Formula & Space group & System & Method & Remark & Bond length d of the most stretched Rh–Rh pair at a tensile strain of 10% [Å] & Bond length d of the most stretched Rh–Rh pair at a tensile strain of 12.5% [Å] & Bond length d of the most stretched Rh–Rh pair at a tensile strain of 15% [Å] & Bond length d of the most stretched Rh–Rh pair at a tensile strain of 17.5% [Å] & Bond length d of the most stretched Rh–Rh pair at a tensile strain of 20% [Å] & Bond length d of the most stretched Rh–Rh pair at a tensile strain of 22.5% [Å] \\
\hline
Rh & Fm-3m & stretched along [111] with all other stress components relaxed to a constant 2 GPa hydrostatic tension, stress and strain in excess of their hydrostatic values & r2SCAN meta-GGA & run without spin, though a magnetic state lies lower at the highest stress; past the first instability in r2SCAN & 2.863 & 2.907 & 2.951 & 2.996 & 3.042 & 3.088 \\